Calculated properties

Task: estimate the r2SCAN result for an O atom (bonded to 4 In at 2.07 to 2.32 Å) in reduced-density amorphous InGaZnO₄ (ρ = 5.53 g cm⁻³) (quenched sample no. 3, free of defects) (remark: such values missed their lab check; a learned potential made the glass; the sign means little, as η is near 1).
Answer: ¹⁷O quadrupole coupling constant (C_Q) 2.40 MHz and EFG asymmetry parameter η 0.96

Q: What does LAK on r²SCAN geometries give for an O atom (bonded to 2 In and 1 Ga; 3.60 Å from the defect) at interstitial H (charge +1; as a hydroxyl; nearest metals Ga at 2.4 Å, In at 2.6 Å, In at 2.6 Å, Zn at 2.7 Å and In at 2.8 Å) in amorphous In-Ga-Zn-O (In:Ga:Zn = 3:1:2) (remark: such values missed their lab check; a learned potential made the glass)?
A: The ¹⁷O quadrupole coupling constant (C_Q) is 5.26 MHz.

Q: What does HSE06 on r²SCAN geometries give for an O atom (bonded to 1 In and 3 Zn; 2.05 Å from the defect) at interstitial H (charge +1; as a hydroxyl; nearest metals Zn at 2.4 Å, Zn at 2.5 Å, In at 2.6 Å, In at 2.7 Å and In at 2.9 Å) in In-Zn-O in the amorphous phase (In:Zn at. ratio 2:1) (remark: such values missed their lab check; a learned potential made the glass)?
A: The ¹⁷O quadrupole coupling constant (C_Q) is -2.73 MHz.

Q: What does HSE06 on r²SCAN geometries give for an O atom (bonded to 2 In, 1 Ga and 1 Zn; 3.85 Å from the defect) at interstitial H (charge +1; as a hydroxyl; nearest metals Zn at 2.5 Å, Zn at 2.5 Å, Zn at 2.5 Å, Ga at 3.2 Å and Ga at 3.2 Å) in amorphous In-Ga-Zn-O (In:Ga:Zn = 1:2:1) (remark: such values missed their lab check; a learned potential made the glass; the sign means little, as η is near 1)?
A: The ¹⁷O quadrupole coupling constant (C_Q) is 1.93 MHz.

Q: What does r2SCAN give for an O atom (bonded to 2 Ga and 1 Zn; 2.93 Å from the defect) at an O vacancy (charge 0; the missing O was bonded to 2 Ga and 1 Zn; nearest metals Ga at 1.5 Å, Ga at 1.8 Å, Zn at 2.7 Å, Ga at 3.4 Å and Zn at 3.5 Å) in amorphous In-Ga-Zn-O (In:Ga:Zn = 1:3:2) (remark: such values missed their lab check; a learned potential made the glass)?
A: The ¹⁷O quadrupole coupling constant (C_Q) is 6.01 MHz and the EFG asymmetry parameter η is 0.34.

Task: estimate the HSE06 on r²SCAN geometries result for an O atom (bonded to 2 In and 2 Zn; 2.89 Å from the defect) at interstitial H (charge -1; as H on metal; nearest metals In at 1.8 Å, Ga at 2.3 Å, Ga at 2.7 Å, Zn at 2.8 Å and Zn at 3.0 Å) in amorphous In-Ga-Zn-O (In:Ga:Zn = 4:2:3) (remark: such values missed their lab check; a learned potential made the glass; usually not the lowest form at this charge).
Answer: ¹⁷O quadrupole coupling constant (C_Q) 2.96 MHz

Q: What does LAK on r²SCAN geometries give for an O atom (bonded to 1 Ga and 3 Zn; 3.10 Å from the defect) at an O vacancy holding two H (charge 0; as two H on metals; the missing O was bonded to 1 Ga and 3 Zn; nearest metals Zn at 2.0 Å, Zn at 2.1 Å, Ga at 2.6 Å, Zn at 2.8 Å and Zn at 3.3 Å) in amorphous In-Ga-Zn oxide (In:Ga:Zn = 1:3:6) (remark: such values missed their lab check; a learned potential made the glass)?
A: The ¹⁷O quadrupole coupling constant (C_Q) is 3.27 MHz.

Task: estimate the HSE06 on r²SCAN geometries result for an O atom (bonded to 1 In and 2 Ga; 3.39 Å from the defect) at an O vacancy (charge +2; the missing O was bonded to 2 In and 2 Ga; nearest metals Ga at 2.0 Å, In at 2.4 Å, In at 3.0 Å, Ga at 3.1 Å and In at 3.3 Å) in amorphous In-Ga oxide (In:Ga = 1:5) (remark: such values missed their lab check; a learned potential made the glass; includes a lasting rearrangement of the glass).
Answer: ¹⁷O quadrupole coupling constant (C_Q) 5.77 MHz

Task: estimate the r²SCAN with semicore states result for an O atom (bonded to 2 In and 2 Zn at 2.07 to 2.29 Å) in amorphous In-Zn oxide (In:Zn = 1:3) (defect-free, quenched sample 3) (remark: such values missed their lab check; a learned potential made the glass).
Answer: ¹⁷O quadrupole coupling constant (C_Q) -2.35 MHz

Q: What does HSE06 on r²SCAN geometries give for an O atom (bonded to 4 In at 2.14 to 2.27 Å) in amorphous In₂O₃ (a-In₂O₃) (quenched sample no. 2, free of defects) (remark: such values missed their lab check; a learned potential made the glass)?
A: The ¹⁷O quadrupole coupling constant (C_Q) is -2.30 MHz.

Q: What does LAK on r²SCAN geometries give for an O atom (bonded to 2 In, 1 Ga and 1 Zn at 1.99 to 2.29 Å) in amorphous In-Ga-Zn-O (In:Ga:Zn = 2:1:1) (quenched sample no. 2, free of defects) (remark: such values missed their lab check; a learned potential made the glass)?
A: The ¹⁷O quadrupole coupling constant (C_Q) is 2.30 MHz.

Q: What does HSE06 on r²SCAN geometries give for an O atom (bonded to 4 Ga at 1.90 to 2.01 Å) in amorphous Ga₂O₃ (a-Ga₂O₃) (quenched sample no. 2, free of defects) (remark: such values missed their lab check; a learned potential made the glass)?
A: The ¹⁷O quadrupole coupling constant (C_Q) is -0.75 MHz.

Q: What does LAK on r²SCAN geometries give for an O atom (bonded to 1 In, 1 Ga and 1 Zn at 1.83 to 2.08 Å) in amorphous In-Ga-Zn-O (In:Ga:Zn = 1:1:4) (quenched sample no. 1, free of defects) (remark: such values missed their lab check; a learned potential made the glass; the sign means little, as η is near 1)?
A: The ¹⁷O quadrupole coupling constant (C_Q) is 3.82 MHz.

Task: estimate the HSE06 on r²SCAN geometries result for an O atom (bonded to 1 In, 1 Ga and 2 Zn at 1.87 to 2.23 Å) in amorphous In-Ga-Zn-O (In:Ga:Zn = 2:1:2) (quenched sample no. 4, free of defects) (remark: such values missed their lab check; a learned potential made the glass; the sign means little, as η is near 1).
Answer: ¹⁷O quadrupole coupling constant (C_Q) -1.48 MHz

Task: estimate the HSE06 on r²SCAN geometries result for an O atom (bonded to 3 In and 1 Zn; 2.51 Å from the defect) at an O vacancy holding two H (charge +2; as one H on metal and a hydroxyl; the missing O was bonded to 3 In and 1 Zn; nearest metals Zn at 1.9 Å, In at 2.1 Å, In at 2.2 Å, In at 2.4 Å and In at 3.6 Å) in amorphous In-Ga-Zn-O (In:Ga:Zn = 4:1:1) (remark: such values missed their lab check; a learned potential made the glass).
Answer: ¹⁷O quadrupole coupling constant (C_Q) 3.50 MHz

Task: estimate the r2SCAN result for an O atom (bonded to 2 Ga and 1 Zn at 1.87 to 2.10 Å) in amorphous In-Ga-Zn-O (In:Ga:Zn = 2:2:1) (quenched sample no. 2, free of defects) (remark: such values missed their lab check; a learned potential made the glass).
Answer: ¹⁷O quadrupole coupling constant (C_Q) 5.01 MHz and EFG asymmetry parameter η 0.23

Task: estimate the r2SCAN result for an O atom (bonded to 2 In and 1 Ga; 2.27 Å from the defect) at an O vacancy (charge 0; the missing O was bonded to 3 In and 1 Ga; nearest metals Ga at 1.5 Å, In at 1.8 Å, In at 2.4 Å, In at 3.3 Å and Ga at 3.3 Å) in In-Ga-O in the amorphous phase (In:Ga at. ratio 3:1) (remark: such values missed their lab check; a learned potential made the glass).
Answer: ¹⁷O quadrupole coupling constant (C_Q) 5.75 MHz and EFG asymmetry parameter η 0.38

Q: What does LAK on r²SCAN geometries give for an O atom (bonded to 2 Ga and 2 Zn at 1.87 to 2.01 Å) in Ga-Zn-O in the amorphous phase (Ga:Zn at. ratio 1:2) (quenched sample no. 2, free of defects) (remark: such values missed their lab check; a learned potential made the glass)?
A: The ¹⁷O quadrupole coupling constant (C_Q) is 2.41 MHz.

Q: What does HSE06 on r²SCAN geometries give for an O atom (bonded to 2 Ga and 1 Zn; 2.93 Å from the defect) at an O vacancy (charge +2; the missing O was bonded to 3 Ga; nearest metals Ga at 2.4 Å, Ga at 2.5 Å, Ga at 2.6 Å, Ga at 2.8 Å and Zn at 3.0 Å) in Ga-Zn-O in the amorphous phase (Ga:Zn at. ratio 2:1) (remark: such values missed their lab check; a learned potential made the glass; includes a lasting rearrangement of the glass)?
A: The ¹⁷O quadrupole coupling constant (C_Q) is 5.86 MHz.

Task: estimate the LAK on r²SCAN geometries result for an O atom (bonded to 2 In and 2 Zn; 2.96 Å from the defect) at interstitial H (charge -1; as H on metal; nearest metals Zn at 1.7 Å, In at 2.1 Å, Zn at 2.3 Å, Ga at 2.6 Å and In at 3.2 Å) in amorphous In-Ga-Zn oxide (In:Ga:Zn = 1:1:2) (remark: such values missed their lab check; a learned potential made the glass; usually not the lowest form at this charge; the sign means little, as η is near 1).
Answer: ¹⁷O quadrupole coupling constant (C_Q) 1.79 MHz